Simulation summary

We ran G0W0@ωB97X-D3(BJ)//ωB97X-D3(BJ) on gaseous Ir(C5Me5)(C2H4)2 (name: bis(ethylene)(pentamethylcyclopentadienyl)iridium) (remark: not checked against measurements) and found that its binding energy of occupied level 25, counted from the highest, with levels of like energy grouped is 23.2 eV, its binding energy of occupied level 26, counted from the highest, with levels of like energy grouped is 24.4 eV and its binding energy of occupied level 27, counted from the highest, with levels of like energy grouped is 27.2 eV.

When an O atom (neighbours Zn at 1.94 Å (which has 4 O), Ga at 1.99 Å (4 O), Zn at 2.09 Å (4 O), In at 2.16 Å (5 O); 2.35 Å from the defect) at an O vacancy holding one H (charge +1; as H on metal; the missing O was bonded to 2 Ga and 2 Zn; nearest metals Ga at 1.8 Å, Ga at 1.9 Å, Zn at 2.5 Å, Zn at 2.7 Å and Zn at 3.3 Å) in amorphous In-Ga-Zn oxide (In:Ga:Zn = 1:1:4) is calculated with HSE06 ΔSCF on r2SCAN geometries (remark: not checked against measurements; a learned potential made the glass; includes a lasting rearrangement of the glass; without the cell's charged background, about 0.2 eV higher per unit of positive charge), the O 1s XPS binding energy shift vs. the mean over O atoms in the defect-free film is 0.45 eV.

We ran r2SCAN+rVV10 on a slab model of the orthorhombic Pca21 ZrO2 (101) surface (free-standing, 8 cation layers) (polar axis c, with 4 H2O taken up on each face and 1 × (H⁺ taken off on the positive face and H⁺ added on the negative face) per 37 Å² cell) (remark: not checked against measurements; the bare film is only metastable) and found that its reaction energy per cell of the bare film taking up H2O (negative when exothermic) is -12.330 eV.

When an O atom (bonded to 2 In and 2 Zn; to 2 In and 1 Zn without the defect; 3.44 Å from the defect) at an O vacancy with one H 4.2 Å away (charge +1; as H on metal; the missing O was bonded to 3 In and 1 Zn; the metals nearest to the vacant site are In at 2.0 Å, In at 2.3 Å, In at 2.5 Å, Zn at 2.6 Å and Zn at 2.6 Å) in amorphous In-Zn-O with In:Zn = 1:1 is calculated with r2SCAN (remark: such values missed their lab check; a learned potential made the glass), the ¹⁷O quadrupolar coupling constant C_Q is -2.24 MHz and the EFG asymmetry parameter η is 0.76.

We ran HSE06 on r2SCAN+rVV10 geometries on polar orthorhombic (Pca21) ZrO2 with La on 6.25% of the cation sites and W on 3.12% of the cation sites (stress-free, one quasi-random Zr29La2WO64 cell, lowest unconstrained path found for polarization reversal in 32 formula units) and found that its computed band gap (at the transition state) is 4.49 eV.

We ran r2SCAN+rVV10 on the reaction SiH4(g) + H* → SiH3* + H2(g) (exchange with a surface group; the molecule's Si atom gives one of its own H atoms to the leaving group, and takes the surface's) at a surface N adatom on InN(0001)-2×2, N adatom structure, H-covered (1.30 nm² cell) (remark: not checked against measurements; a higher saddle may lie on the way) and found that its energy barrier measured from an intermediate is 3.55 eV, its apparent barrier referenced to separated reactants is 2.11 eV and its Eb,rev referenced to the adsorbed products is 2.57 eV.

We ran PBEsol ΔSCF on r2SCAN geometries on the (K_Sn–H_i) defect complex in α-SnO (charge 0, atom: O with 3 Sn at 2.14 to 2.16 Å and 1 K at 2.60 Å, 2.6 Å from the defect) (remark: such values missed their lab check) and found that its binding-energy shift of the O 1s photoemission peak from its position in the defect-free material is -0.37 eV.

We ran r2SCAN ΔSCF on r2SCAN+rVV10 geometries on a C atom (bonded to 3 H and C) of intact adsorbed EtSH on hydroxylated (0001) surface of wurtzite ZnO with 5.6 bridging OH groups per nm² (coverage 0.92 per nm²) (remark: its lab check passed, but had no case like this; the slab has an unscreened polarization field; the slab's own field lowers the top's lines by roughly 0.2 eV against the substrate's; at best metastable, as a reacted form is lower; a bond of the surface opens) and found that its binding energy Eb of the carbon 1s level with respect to the vacuum level of the surface without adsorbates (calibrated to one measured line) is 288.94 eV.

We ran DD-RSH-CAM on the point defect P_Mg in ordered Mg0.5Zn0.5Se in No. 115 (an ordered alloy) and found that its zero-phonon line (ZPL) for hole capture at q = 0 is 2.21 eV, its relaxation energy for hole capture in charge state 0 is 0.93 eV, its ⟨ħω⟩ (h⁺ capture, initial q = 0) is 16 meV, its Huang–Rhys factor S (lower bound, hole capture, q = 0) is 57.2, its classical energy barrier for hole capture by multiphonon emission at charge 0 is 0.43 eV and its luminescence band maximum for radiative capture of a hole by the defect with charge 0 is 1.27 eV.

When one impact of a neutral 50 eV Ar atom on Si3N4(0001) (β phase, OH coverage: 6.0 nm⁻², NH coverage: 6.0 nm⁻²) (incident along the normal, on a line that passes 1.51 Å from H 1.1 Å above the top and 0.44 Å from H 0.5 Å above the top, slab at 0 K, depths below the host's highest atom, negative above it) is calculated with r2SCAN molecular dynamics (remark: one trajectory, not a mean), the nearest-neighbor distance dNN of the projectile at 34.1 fs is 1.99 Å, the nearest-neighbor distance dNN of the projectile at 68 fs is 2.27 Å, the nearest-neighbor distance dNN of the projectile at 101.6 fs is 2.09 Å, the nearest-neighbor distance dNN of the projectile at 138.4 fs is 2.78 Å and the nearest-neighbor distance dNN of the projectile at 161.6 fs is 3.15 Å.

When the (C_O–V_O) defect complex in monoclinic HfO2 (on the O site with 3 Hf neighbours at a mean 2.08 Å and the O site with 3 Hf neighbours at a mean 2.08 Å, net spin 1 μB at charge +3 and 0 μB at charge +2, in a metastable form at charge +2) is calculated with HSE06 (remark: it has rearranged away from the named sites; one charge is never the lowest (negative U); such values missed their lab check), the emission bandwidth at 0 K for electron capture by a center of charge +3 is 0.46 eV.

We ran r2SCAN+rVV10//rev-vdW-DF2 on the reaction Ir(CH2CHCHCH2)(Cp)* → Ir(CH2CHCHCH2)* + (Cp)* on Ir(211) precovered with 5.5 H per nm² (1.82 nm² cell) (remark: the same calculation in rev-vdW-DF2 missed its lab check on clean surfaces' barriers; the barrier may be far too high, as the path may not begin at the reactant's lowest pose; the clean surface was searched harder than the layer; DFT didn't follow the whole path; the clean surface's value is doubtful; it binds differently on the clean surface) and found that its difference in gas-referenced transition-state energy between the covered and clean surfaces (covered − clean) is 2.77 eV.

When a Ga atom (neighbours O at 1.84, 1.84 and 1.94 Å; H at 1.54 Å; nearest metal Ga at 2.96 Å; 1.54 Å from the defect) at an O vacancy holding one H (charge -1; as H on metal; the missing O was bonded to 3 Ga; nearest metals Ga at 1.8 Å, Ga at 1.8 Å, Ga at 1.9 Å, Zn at 3.6 Å and Ga at 3.6 Å) in amorphous Ga-Zn-O with Ga:Zn = 5:1 is calculated with HSE06 ΔSCF on r2SCAN geometries (remark: not checked against measurements; a learned potential made the glass; metals trap two of the electrons; without the cell's charged background, about 0.2 eV higher per unit of positive charge), the Ga 2p XPS binding energy shift vs. the mean over Ga atoms in the defect-free film is -0.43 eV.

We ran r2SCAN on TaN in No. 189 (ε-phase structure, in shear on (01-10) along [0001], other stresses relaxed) and found that its Ta-N bond length (most elongated bond of this type) under a shear strain of 0% is 2.164 Å, its Ta-N bond length (most elongated bond of this type) under a shear strain of 1.4% is 2.179 Å, its Ta-N bond length (most elongated bond of this type) under a shear strain of 3.5% is 2.202 Å, its Ta-N bond length (most elongated bond of this type) under a shear strain of 7% is 2.244 Å, its Ta-N bond length (most elongated bond of this type) under a shear strain of 10.5% is 2.291 Å and its Ta-N bond length (most elongated bond of this type) under a shear strain of 14% is 2.343 Å.

We ran r2SCAN-D4/SMD//B3LYP-D4 on the aqueous cleavage of the Si-C bond of SiF3-CH2SiH3 (a cluster model of SiC or SiCO) by F⁻ with NH4⁺ (3 further explicit waters, etchant at 1 mol/L, its parts already together, associative path) (remark: this method missed its lab check; the change with temperature is unreliable) and found that its log10 of the per-bond transition state theory rate in s⁻¹ at 80 °C with 1 M preformed etchant complex is -3.5.

When aqueous SiF3-C6H5 (before any attack on the bond shown by the dash) is calculated with ωB97M-V/SMD//B3LYP-D4, the Wiberg bond index of the Si–C bond to the leaving group is 0.80, the IAO net charge q(Si) of the central atom is 2.03 e, the charge of the departing C atom in the intrinsic atomic orbital basis is -0.51 e, the HOMO energy level (E_HOMO) is -9.658 eV and the energy of the lowest unoccupied molecular orbital (which may be diffuse) is 0.837 eV.

When a C atom (in C5H2F6O2; bonded to 3 F and C; one of 2 alike) of reacted hexafluoroacetylacetone (enol) (inserted into a surface Si-Si bond) on Si(100)-(2×1):H,NH2 with one of each on every dimer and all NH2 along the same edge of the row (coverage 0.85 per nm²) is calculated with HSE06 ΔSCF on r2SCAN+rVV10 geometries (remark: not checked against measurements; other products may be lower; less sure, as electrons probably drifted into a level that the hole pulls down), the core-level shift of C 1s with respect to the C bonded to 3 F and C in gaseous hexafluoroacetylacetone, averaged over 2 such atoms is -2.12 eV.

When the (Be_B–Be_B) defect complex in h-BN (at the measured lattice, charge -1, spin 1/2, about C2 symmetry, nucleus: N with 1 B at 1.41 Å and 2 Be at 1.58 Å, with the most spin) is calculated with HSE06, the isotropic ¹⁴N hfcc is 16.9 MHz, the ¹⁴N anisotropic hyperfine constant b (A∥ = a + 2b) is 35.0 MHz, the ¹⁴N quadrupole coupling constant e²qQ/h is 6.21 MHz, the EFG asymmetry parameter η is 0.28, the spin-up minus spin-down electron count in the atom's Voronoi cell is 0.706 electrons and the s-projected spin magnetization within the atom's PAW sphere is 0.015 electrons.

We ran r2SCAN ΔSCF on an O atom (neighbours Ga at 1.86 Å (which has 4 O), Ga at 1.87 Å (5 O), Zn at 2.13 Å (4 O), In at 2.57 Å (7 O); 2.49 Å from the defect) at interstitial H (charge -1; as H on metal; nearest metals Zn at 1.7 Å, Ga at 1.9 Å, Zn at 2.4 Å, Ga at 2.5 Å and In at 3.4 Å) in In-Ga-Zn oxide (amorphous, 1:2:1 metal atomic ratio) (remark: not checked against measurements; a learned potential made the glass; usually not the lowest form at this charge; without the cell's charged background, about 0.2 eV higher per unit of positive charge) and found that its O 1s XPS binding energy shift vs. the mean over O atoms in the defect-free film is -0.45 eV.

We ran r2SCAN+rVV10 on a Si atom (in ClH2Si; bonded to 2 H and Cl, and to As of the surface) of reacted SiH2Cl2 (split into ClH2Si (on As) and Cl (on Ga)) on bare In0.5Ga0.5As(110) surface (coverage 0.69 per nm²) (remark: the alloy is an ordered stand-in; other products may be lower) and found that its bonded Si–H distance is 1.48 Å, its bonded Si–Cl distance is 2.10 Å, its interatomic distance of the Si-As bond (adsorbate to substrate) is 2.32 Å and its vertical offset Δz from the highest non-H atom of the pre-adsorption surface is 1.2 Å.

When a vacant O site near the interface of (001)-oriented monoclinic ZrO2 on amorphous SiO2 (6.2 Å into the amorphous SiO2 from interface 2, at a site bonded to 2 Si) is calculated with r2SCAN (remark: one site in one model; shallow levels aren't counted; includes a wider rearrangement of the stack), the thermodynamically stable charge state at EF = E_VBM of monoclinic ZrO2 is 2 e and the lowest-formation-energy charge state for EF at the conduction band edge of m-ZrO2 is 0.00 e.

When the reaction Co(iPr-amd)2(g) + 2 SiH3N(CH3)2(g) → CoSi2(s) + 4 CH2CNCCH(g) + 2 CH3NCH2(g) + 15 H2(g) (iPr-amd: N,N'-diisopropylacetamidinate) is calculated with optB88-vdW//rev-vdW-DF2 (remark: this method missed its lab check, putting depositions too far uphill), the ZPE-uncorrected reaction energy (electronic energies only) is 23.52 eV, the ΔG_rxn (200 °C, each gas at 1 bar) is 7.99 eV, the ΔG_rxn (300 °C, each gas at 1 bar) is 5.45 eV and the ΔG_rxn (400 °C, each gas at 1 bar) is 2.87 eV.

When an O atom (bonded to 4 Zn; 2.80 Å from the defect) at an O vacancy holding one H (charge -1; as H on metal; the missing O was bonded to 1 Ga and 3 Zn; nearest metals Zn at 1.7 Å, Ga at 1.9 Å, Zn at 1.9 Å, Zn at 2.0 Å and Zn at 3.5 Å) in amorphous Ga-Zn-O with Ga:Zn = 1:2 is calculated with r2SCAN (remark: such values missed their lab check; a learned potential made the glass; it may ionize in a larger cell; metals trap two of the electrons, and in HSE06 such forms are almost never as stable as charge +1), the ¹⁷O quadrupolar coupling constant C_Q is -1.96 MHz and the EFG asymmetry parameter η is 0.57.

When an S atom (in SH; bonded to H, and to In of the surface) of the adsorbed product of the step H2S → SH* + H* (H2S dissociates at a bond to H) on bare InAs(110) surface (coverage 0.64 per nm²) is calculated with PBEsol ΔSCF on r2SCAN+rVV10 geometries (remark: not checked against measurements; the product may have lower forms), the ΔBE(S 2p3/2) vs. gas-phase H2S (reference S bonded to 2 H) is -4.13 eV.